bare (111) surface of cubic bixbyite Y2O3, surface Y atom (bonded to 5 O, and to Cl of the adsorbate; 0.8 Å below the adsorbate-free surface's top heavy atom; one of 3 alike) beside reacted MoO2Cl2 (split into ClMoO2 (on O and Y) and Cl (on Y)), adsorption density 0.52 nm⁻² / r²SCAN+rVV10 (remark: other products may be lower) / shortest Y-O bond distance: 2.17 angstrom / distance from Y to its farthest bonded O neighbor: 2.38 angstrom / bond length between surface Y and adsorbate Cl: 2.88 angstrom